With r²SCAN + spin-orbit coupling, we obtain for CrFeNi [I4mm] a Cr orbital moment for magnetization along the c axis of -0.015 μ_B, a Fe orbital moment for magnetization along the c axis of 0.048 μ_B, a Ni orbital moment for magnetization along the c axis of 0.040 μ_B, an orbital magnetic moment of chromium with spins along the a axis of -0.010 μ_B and an orbital magnetic moment of iron with spins along the a axis of 0.042 μ_B.
Calculations on MgCrIr₄Ga₂ [P4/mmm] with r²SCAN + spin-orbit coupling yield an Ir orbital moment for magnetization along the c axis of -0.008 μ_B and an orbital magnetic moment of iridium with spins along the a axis of 0.000 μ_B.
Calculations on TaCrGaC [P3̄m1] with r²SCAN + spin-orbit coupling yield a Cr orbital moment for magnetization along the c axis of -0.013 μ_B.
Calculations on Fe3Ni2Rh [Cmmm] with r²SCAN + spin-orbit coupling yield a Rh orbital moment for magnetization along the c axis of 0.036 μ_B and an orbital magnetic moment of rhodium with spins along the a axis of 0.038 μ_B.
Calculations on Ti₃MnCo₂ [P4/mmm] with r²SCAN + spin-orbit coupling yield an orbital magnetic moment of cobalt with spins along the a axis of 0.040 μ_B.
With r²SCAN + spin-orbit coupling, we obtain for CrOBr [Pmmn] an orbital moment μL of Cr for b-axis magnetisation of -0.010 μ_B.
Calculations on RbBeMnS₃ [Cmcm] with r²SCAN + spin-orbit coupling yield a Mn orbital moment for magnetization along the c axis of -0.004 μ_B and an orbital moment μL of Mn for b-axis magnetisation of 0.005 μ_B.
With r²SCAN + spin-orbit coupling, we obtain for Fe₂NiRh [Pmmm] an orbital magnetic moment of iron with spins along the a axis of 0.063 μ_B, an orbital magnetic moment of rhodium with spins along the a axis of 0.057 μ_B, an orbital moment μL of Fe for b-axis magnetisation of 0.059 μ_B, an orbital moment μL of Ni for b-axis magnetisation of 0.062 μ_B and an orbital moment μL of Rh for b-axis magnetisation of 0.055 μ_B.
With r²SCAN + spin-orbit coupling, we obtain for GaAl2CrS6 [C2/c] an orbital moment per Cr atom for M ∥ [−0.27 0 1] of -0.017 μ_B and an orbital moment μL of Cr for b-axis magnetisation of -0.018 μ_B.
With r²SCAN + spin-orbit coupling, we obtain for Rb₂MnS₂ [Ibam] an orbital magnetic moment of manganese with spins along the a axis of 0.006 μ_B and an orbital moment μL of Mn for b-axis magnetisation of 0.006 μ_B.
Calculations on MgZrCoPt [F4̄3m] with r²SCAN + spin-orbit coupling yield a Co orbital moment for magnetization along the c axis of 0.045 μ_B, a Pt orbital moment for magnetization along the c axis of 0.031 μ_B, an orbital magnetic moment of cobalt with spins along the a axis of 0.050 μ_B and an orbital magnetic moment of platinum with spins along the a axis of 0.010 μ_B.
Calculations on FeRh₃Al₄ [P4/mmm] with r²SCAN + spin-orbit coupling yield a Fe orbital moment for magnetization along the c axis of 0.029 μ_B and an orbital magnetic moment of iron with spins along the a axis of 0.037 μ_B.
Calculations on CoPt4Cu2 [Cmmm] with r²SCAN + spin-orbit coupling yield an orbital moment μL of Co for b-axis magnetisation of 0.060 μ_B.
With r²SCAN + spin-orbit coupling, we obtain for V₃Ru₂Pt₃ [Immm] an orbital moment per Ru atom for M ∥ [1 0.08 0] of 0.002 μ_B and a Ru orbital moment for magnetization along the c axis of 0.001 μ_B.
Calculations on Fe₂TiAl [P4/mmm] with r²SCAN + spin-orbit coupling yield a Fe orbital moment for magnetization along the c axis of 0.041 μ_B, a Ti orbital moment for magnetization along the c axis of -0.023 μ_B, an Al orbital moment for magnetization along the c axis of -0.002 μ_B, an orbital magnetic moment of iron with spins along the a axis of 0.059 μ_B, an orbital magnetic moment of titanium with spins along the a axis of -0.018 μ_B and an orbital magnetic moment of aluminum with spins along the a axis of -0.002 μ_B.
With r²SCAN + spin-orbit coupling, we obtain for CoPtGe [P2₁/m] an orbital moment μL of Co with magnetisation parallel to [201] of 0.062 μ_B, an orbital moment μL of Pt with magnetisation parallel to [201] of 0.009 μ_B, an orbital moment μL of Ge with magnetisation parallel to [201] of 0.000 μ_B, an orbital moment per Co atom for M ∥ [1 0 −0.94] of 0.054 μ_B, an orbital moment per Pt atom for M ∥ [1 0 −0.94] of 0.012 μ_B and an orbital moment per Ge atom for M ∥ [1 0 −0.94] of 0.002 μ_B.